- CuZnAlSe3 [Cm]: DFT-HSE06 density 4.863 g/cm^3, ⟨d$_{NN}$⟩ 2.398 Å, lattice parameter a 13.19 Å, lattice parameter b 3.973 Å, c-axis length 5.665 Å, conventional-cell β 115.4 degrees
- Ti$_{3}$Ir$_{3}$Ge$_{2}$Si [P-62m]: DFT-r2SCAN density 11.05 g/cm^3, ⟨d$_{NN}$⟩ 2.538 Å, lattice parameter a 6.407 Å, c-axis length 3.777 Å, average of the 11 shortest interatomic distances from the Ti site 2.837 Å